First-principles data

Task: estimate the r2SCAN+rVV10 result for LaSbTe (I4/mmm).
Answer: N(EF) including spin-orbit coupling 0.20 per eV per atom

Task: estimate the r2SCAN meta-GGA result for Sc4Pd5Pt4 (I4/m).
Answer: N(EF) including spin-orbit coupling 0.42 per eV per atom

Q: What does r2SCAN+U+rVV10 give for AuVI6 (C2/m)?
A: The N(EF) including spin-orbit coupling is 0.46 per eV per atom.

Q: What does r2SCAN meta-GGA give for Sc2IrPt (P4/mmm)?
A: The N(EF) including spin-orbit coupling is 0.38 per eV per atom and the SOC-corrected cohesive energy is 6.07 eV/atom.

Task: estimate the r2SCAN+U result for PbCoRuO6 (P312).
Answer: N(EF) including spin-orbit coupling 0.13 per eV per atom

Q: What does r2SCAN meta-GGA give for YIr2Ge4 (Pnma)?
A: The N(EF) including spin-orbit coupling is 0.27 per eV per atom.

Q: What does r2SCAN+rVV10 give for AgTe2Se (R3m)?
A: The N(EF) including spin-orbit coupling is 0.66 per eV per atom.

Task: estimate the r2SCAN meta-GGA result for WAl2 (Cmcm).
Answer: N(EF) including spin-orbit coupling 0.26 per eV per atom and SOC-corrected cohesive energy 5.04 eV/atom

Q: What does r2SCAN meta-GGA give for Ag4Bi3InS8 (R-3m)?
A: The N(EF) including spin-orbit coupling is 0.04 per eV per atom.

Q: What does r2SCAN meta-GGA give for AgHf4N3 (R-3m)?
A: The N(EF) including spin-orbit coupling is 0.22 per eV per atom.

Task: estimate the r2SCAN+rVV10 result for RbPu3Br8 (Pm-3m).
Answer: N(EF) including spin-orbit coupling 1.10 per eV per atom

Task: estimate the r2SCAN meta-GGA result for Sc8NiAu2 (C2/m).
Answer: N(EF) including spin-orbit coupling 0.48 per eV per atom